DFT results

[GGA-PBEsol] V3NiO8 [C2], Ni_V^{0} (site 1 of 2), cell size N_atoms = 24: average outward breathing displacement of the defect's nearest neighbours = 0.111 angstrom, greatest distance moved by any host atom = 0.170 angstrom
[r2SCAN+rVV10] ordered W0.5Mo0.5Se0.5Te1.5 [Pmm2], Te_W^{0} (next to 6 Te), cell size N_atoms = 24: average outward breathing displacement of the defect's nearest neighbours = 0.291 angstrom, greatest distance moved by any host atom = 0.662 angstrom
[r²SCAN] YAgSnTe3 [P21/m], neutral Y-on-Ag antisite, 24-atom cell: average outward breathing displacement of the defect's nearest neighbours = 0.118 angstrom, greatest distance moved by any host atom = 0.707 angstrom
[r²SCAN] NbCoAl [Amm2], neutral Co-on-Al antisite (next to 4 Al, 2 Co and 6 Nb), 36-atom cell: average outward breathing displacement of the defect's nearest neighbours = -0.042 angstrom, greatest distance moved by any host atom = 0.137 angstrom
[r²SCAN] ZrZn3 [P63/mmc], Zn_Zr^{0}, cell size N_atoms = 24: average outward breathing displacement of the defect's nearest neighbours = -0.107 angstrom, greatest distance moved by any host atom = 0.399 angstrom
[r²SCAN] Cs2AgPbCl6 [I4/mmm], V_Pb^{0}, cell size N_atoms = 40: average outward breathing displacement of the defect's nearest neighbours = 0.229 angstrom, greatest distance moved by any host atom = 0.235 angstrom
[r²SCAN] Hf3Ru2Ir [P4/mmm], Ru_Ir^{0}, cell size N_atoms = 24: average outward breathing displacement of the defect's nearest neighbours = -0.012 angstrom, greatest distance moved by any host atom = 0.012 angstrom
[GGA-PBEsol] Bi2Se3 [R-3c], Bi_Se^{0}, cell size N_atoms = 30: average outward breathing displacement of the defect's nearest neighbours = 0.151 angstrom, greatest distance moved by any host atom = 0.340 angstrom
[r²SCAN] Pb3SnS2Se2 [Pmm2], neutral Pb vacancy (site 2 of 3), 32-atom cell: average outward breathing displacement of the defect's nearest neighbours = -0.014 angstrom, greatest distance moved by any host atom = 0.303 angstrom
[GGA-PBEsol] FeCo4Al5 [P4/mmm], neutral Al vacancy (site 2 of 3), 40-atom cell: average outward breathing displacement of the defect's nearest neighbours = -0.095 angstrom, greatest distance moved by any host atom = 0.160 angstrom
[r²SCAN] Sr4GeSeI2 [P2/m], V_I^{0} (site 2 of 2), cell size N_atoms = 32: average outward breathing displacement of the defect's nearest neighbours = -0.006 angstrom, greatest distance moved by any host atom = 0.012 angstrom
[r²SCAN] NiAlSn [F-43m], V_Sn^{0}, cell size N_atoms = 24: average outward breathing displacement of the defect's nearest neighbours = 0.033 angstrom, greatest distance moved by any host atom = 0.062 angstrom
[r²SCAN] SrRh4Si3 [P4/mmm], V_Rh^{0}, cell size N_atoms = 32: average outward breathing displacement of the defect's nearest neighbours = 0.035 angstrom, greatest distance moved by any host atom = 0.152 angstrom
[r²SCAN] NiIn2Te4 [I-4], neutral In vacancy (site 2 of 2), 35-atom cell: average outward breathing displacement of the defect's nearest neighbours = -0.732 angstrom, greatest distance moved by any host atom = 0.907 angstrom
[r²SCAN] Zr4CN3 [P-1], neutral Zr vacancy (site 5 of 5), 32-atom cell: average outward breathing displacement of the defect's nearest neighbours = 0.115 angstrom, greatest distance moved by any host atom = 0.139 angstrom
[r²SCAN] IrCo5Al2 [Amm2], Al_Co^{0} (site 1 of 3), cell size N_atoms = 32: average outward breathing displacement of the defect's nearest neighbours = 0.017 angstrom, greatest distance moved by any host atom = 0.569 angstrom